We ran r2SCAN+rVV10 on TaNb2Te2 in I4/mmm, no. 139 and found that its formation energy is -0.4 eV per atom. We ran r2SCAN+rVV10 on MgBeGeSe4 in I-4, no. 82 and found that its formation energy is -0.8 eV per atom. We ran r2SCAN+rVV10 on LiClF2 in C2/c, no. 15 and found that its formation energy is -1.8 eV per atom. When TiMo in Fd-3m is calculated with r²SCAN, the formation energy is -0.1 eV per atom. When TbZrS2 in R-3m is calculated with r²SCAN, the formation energy is -1.9 eV per atom. When CsGeI3 in R3m is calculated with r2SCAN+rVV10, the formation energy is -0.9 eV per atom. When NaTlAl2Se4 in I422, no. 97 is calculated with r2SCAN+rVV10, the formation energy is -1.0 eV per atom. When CsAcHg4 in P6/mmm, no. 191 is calculated with r²SCAN, the formation energy is -0.4 eV per atom. When ThBeGe in P63/mmc is calculated with r2SCAN+rVV10, the formation energy is -0.7 eV per atom. We ran r²SCAN on BaAg2Cu2S3 in Cmcm, no. 63 and found that its formation energy is -0.8 eV per atom. We ran r²SCAN on CaTa2H6 in I4/mmm, no. 139 and found that its formation energy is -0.3 eV per atom. We ran r²SCAN on YCdAl2 in P4/mmm, no. 123 and found that its formation energy is -0.4 eV per atom. We ran r2SCAN+rVV10 on Tl3SbS4 in I-43m, no. 217 and found that its formation energy is -0.4 eV per atom. We ran r2SCAN+rVV10 on WGeSi in I4mm, no. 107 and found that its formation energy is -0.1 eV per atom. We ran r2SCAN+D4 on GeSF2 in I-4m2, no. 119 and found that its formation energy is -1.7 eV per atom. We ran r2SCAN+rVV10 on ZnUO4 in Imma, no. 74 and found that its formation energy is -2.7 eV per atom.